Computed values

## ZrSnSe4 (P2/m)
PBE+D3(BJ) results
average interlayer spacing: 5.976 angstrom

## HfS₄Zr (C2/m)
PBE+D3(BJ) results
average interlayer spacing: 5.731 angstrom

## MoO₄W (Cm)
PBE+D3(BJ) results
average interlayer spacing: 4.982 angstrom

## GaIn₂Se₃ (Cm)
PBE+D3(BJ) results
average interlayer spacing: 8.201 angstrom

## LaYC2I2 (Cm)
PBE+D3(BJ) results
average interlayer spacing: 10.53 angstrom

## Mo₂STe₃ (Cm)
rev-vdW-DF2 results
average interlayer spacing: 6.947 angstrom

## HfS₄Sn (C2/m)
PBE+D3(BJ) results
average interlayer spacing: 5.793 angstrom

## MoTe₄W (Cm)
r2SCAN+rVV10 results
average interlayer spacing: 7.128 angstrom

## SnPtSe4 (P2/c)
rev-vdW-DF2 results
average interlayer spacing: 5.753 angstrom

## Ge₄SSeTe₂ (P2₁/m)
rev-vdW-DF2 results
average interlayer spacing: 11.66 angstrom

## Br₂NbP₂Sc (Pm)
PBE+D3(BJ) results
average interlayer spacing: 5.743 angstrom

## monoclinic germanium arsenide
r2SCAN+D3(BJ) results
average interlayer spacing: 6.698 angstrom

## PdS₃Se₃Ta₂ (Cm)
PBE+D3(BJ) results
average interlayer spacing: 5.879 angstrom

## Bi₂SSb₂Se₄Te (Pm)
PBE+D3(BJ) results
average interlayer spacing: 9.543 angstrom

## Mo₂SeTe₃ (Pm)
PBE+D3(BJ) results
average interlayer spacing: 13.04 angstrom

## Mo₃S₄Se₂ (Cm)
PBE+D3(BJ) results
average interlayer spacing: 6.172 angstrom

## NbS₂Se₂W (Cm)
PBE+D3(BJ) results
average interlayer spacing: 6.024 angstrom

## Mo₃Se₂Te₆W (Pm)
PBE+D3(BJ) results
average interlayer spacing: 13.13 angstrom

## BiSbSe₂Te (P2/m)
PBE+D3(BJ) results
average interlayer spacing: 9.617 angstrom

## MoSe₄Ta (Cm)
PBE+D3(BJ) results
average interlayer spacing: 6.204 angstrom

## Bi2InSbTe6 (Cm)
PBE+D3(BJ) results
average interlayer spacing: 9.975 angstrom

## Hf₄S₃Se₅ (Cm)
PBE+D3(BJ) results
average interlayer spacing: 6.005 angstrom

## PtS₄Sn (C2/m)
r2SCAN+D3(BJ) results
average interlayer spacing: 5.654 angstrom

## BiSbSeTe₂ (C2/m)
PBE+D3(BJ) results
average interlayer spacing: 9.845 angstrom